DFT results

DFT (r2SCAN) run on Ca2Pd4CuGa3 (P-4m2) finished: unscreened plasma frequency = 4.66 eV, RMS Fermi velocity = 6.50 ×10⁵ m/s, product of resistivity and mean free path = 15.3 ×10⁻¹⁶ Ω m², plasma frequency along the direction where it is lowest = 4.64 eV, largest principal value of ωp = 4.70 eV, ρλ product along the best axis = 14.7 ×10⁻¹⁶ Ω m²
DFT (r2SCAN) run on Mg4PdAg3 (P4/mmm) finished: unscreened plasma frequency = 7.59 eV, RMS Fermi velocity = 11.4 ×10⁵ m/s, product of resistivity and mean free path = 10.1 ×10⁻¹⁶ Ω m², plasma frequency along the direction where it is lowest = 6.86 eV, largest principal value of ωp = 7.93 eV, ρλ product along the best axis = 9.24 ×10⁻¹⁶ Ω m²
r2SCAN+rVV10 run on La2GaBi (Cmcm) finished: unscreened plasma frequency = 1.78 eV, RMS Fermi velocity = 3.03 ×10⁵ m/s, product of resistivity and mean free path = 50.7 ×10⁻¹⁶ Ω m², plasma frequency along the direction where it is lowest = 0.78 eV, largest principal value of ωp = 2.18 eV, ρλ product along the best axis = 33.7 ×10⁻¹⁶ Ω m²
DFT (r2SCAN) run on ScHfFe2Al4 (Pm) finished: unscreened plasma frequency = 2.01 eV, RMS Fermi velocity = 2.20 ×10⁵ m/s, product of resistivity and mean free path = 29.6 ×10⁻¹⁶ Ω m², plasma frequency along the direction where it is lowest = 1.45 eV, largest principal value of ωp = 2.38 eV, ρλ product along the best axis = 23.9 ×10⁻¹⁶ Ω m²
DFT (r2SCAN) run on BaRhOF4 (Pbcm) finished: unscreened plasma frequency = 0.57 eV, RMS Fermi velocity = 1.29 ×10⁵ m/s, product of resistivity and mean free path = 218 ×10⁻¹⁶ Ω m², plasma frequency along the direction where it is lowest = 0.07 eV, largest principal value of ωp = 0.96 eV, ρλ product along the best axis = 80.9 ×10⁻¹⁶ Ω m²
DFT (r2SCAN) run on MgAg2Au (I-4m2) finished: unscreened plasma frequency = 8.49 eV, RMS Fermi velocity = 13.4 ×10⁵ m/s, product of resistivity and mean free path = 9.25 ×10⁻¹⁶ Ω m², plasma frequency along the direction where it is lowest = 8.35 eV, largest principal value of ωp = 8.78 eV, ρλ product along the best axis = 8.60 ×10⁻¹⁶ Ω m²
DFT (r2SCAN) run on Y3Mg2RhIr2In (Amm2) finished: unscreened plasma frequency = 3.17 eV, RMS Fermi velocity = 3.41 ×10⁵ m/s, product of resistivity and mean free path = 18.3 ×10⁻¹⁶ Ω m², plasma frequency along the direction where it is lowest = 2.82 eV, largest principal value of ωp = 3.61 eV, ρλ product along the best axis = 13.8 ×10⁻¹⁶ Ω m²
DFT (r2SCAN) run on Ca2Pt3AgGa4 (P-4m2) finished: unscreened plasma frequency = 4.73 eV, RMS Fermi velocity = 5.79 ×10⁵ m/s, product of resistivity and mean free path = 13.3 ×10⁻¹⁶ Ω m², plasma frequency along the direction where it is lowest = 3.74 eV, largest principal value of ωp = 5.16 eV, ρλ product along the best axis = 10.9 ×10⁻¹⁶ Ω m²
DFT (r2SCAN) run on TiVMnN (I4mm) finished: unscreened plasma frequency = 3.56 eV, RMS Fermi velocity = 3.49 ×10⁵ m/s, product of resistivity and mean free path = 15.3 ×10⁻¹⁶ Ω m², plasma frequency along the direction where it is lowest = 2.44 eV, largest principal value of ωp = 4.00 eV, ρλ product along the best axis = 12.8 ×10⁻¹⁶ Ω m²
DFT (r2SCAN) run on CaY3Ni14 (R3m) finished: unscreened plasma frequency = 2.92 eV, RMS Fermi velocity = 2.41 ×10⁵ m/s, product of resistivity and mean free path = 16.1 ×10⁻¹⁶ Ω m², plasma frequency along the direction where it is lowest = 2.41 eV, largest principal value of ωp = 3.14 eV, ρλ product along the best axis = 14.2 ×10⁻¹⁶ Ω m²
r2SCAN+rVV10 run on Ca2Ge2Bi (Cmmm) finished: unscreened plasma frequency = 4.37 eV, RMS Fermi velocity = 7.44 ×10⁵ m/s, product of resistivity and mean free path = 20.3 ×10⁻¹⁶ Ω m², plasma frequency along the direction where it is lowest = 4.07 eV, largest principal value of ωp = 4.72 eV, ρλ product along the best axis = 17.7 ×10⁻¹⁶ Ω m²
DFT (r2SCAN) run on Ca2PaRh2 (C2/c) finished: unscreened plasma frequency = 2.25 eV, RMS Fermi velocity = 2.71 ×10⁵ m/s, product of resistivity and mean free path = 28.8 ×10⁻¹⁶ Ω m², plasma frequency along the direction where it is lowest = 1.68 eV, largest principal value of ωp = 3.03 eV, ρλ product along the best axis = 17.4 ×10⁻¹⁶ Ω m²